Computed values

Zn3Au4 in R-3 / r²SCAN / nearest neighbours (Au–Zn) 2.69 Å / nearest neighbours (Au–Au) 2.75 Å
Pt2Rh3Ca8 in Cmmm / r²SCAN / formation energy -0.51 eV/atom
alpha-SnMnLi2S4 / r²SCAN / nearest neighbours (Sn–S) 2.40 Å / nearest neighbours (Mn–S) 2.41 Å / nearest neighbours (Li–S) 2.42 Å
PaLa3Rb4Te8 in R-3m / r2SCAN+rVV10 / electrons per atom (filled shells, Rb 4p) 6.0 / band centre from the Fermi level (filled shells, Rb 4p) -12.72 eV / electrons per atom (filled shells, La 5d) 1.8 / electrons per atom (filled shells, La 4f) 0.2 / band centre from the Fermi level (filled shells, La 4f) -2.68 eV / electrons per atom (filled shells, Pa 6d) 2.2